Simulation summary

substitutional Mg at the Al site of the Σ5 (310)[001] symmetric tilt grain boundary in CsCl-type IrAl, one segregated atom for every 0.85 nm² of boundary | DFT (PBEsol) (remark: not checked against measurements) | min E_seg vs. substitutional solute in bulk IrAl (E_seg < 0: segregation favored) 0.03 eV
substitutional Si on Al sites at the IrAl(110)/TaN(0001) interface (WC-type TaN, Ta-terminated), solute occupying the most open Al site, one per 1.14 nm², surface cells matched 9:16, rotated by 5.9°, TaN strained -0.4% and -4.2% | DFT (r2SCAN) (remark: not checked against measurements; an idealized interface, with no sites tried inside the TaN) | energy change on moving the solute from a substitutional site in bulk IrAl to the segregation site -0.86 eV